a 4-atom Sn cluster on Si(111), with one CH3 on each top Si atom, lowest form found, unreacted with the surface / r2SCAN+rVV10 (remark: this method missed its lab check; may include a change of the surface itself) / E$_{detach}$ (one atom to an isolated adatom): 3.23 eV
Cu_6/Ge(100)-p(2×2), clean, asymmetric dimers, lowest-energy structure found, unreacted with the surface / rev-vdW-DF2 (remark: the same calculation in r2SCAN+rVV10 missed its lab check; an atom lies within the surface; may include a change of the surface itself; includes the cost of raising sunken adatoms to the surface; includes a change of depth between the clusters; rests on an intact structure that is metastable against reacting with the surface) / E$_{detach}$ (one atom to an isolated adatom): 0.05 eV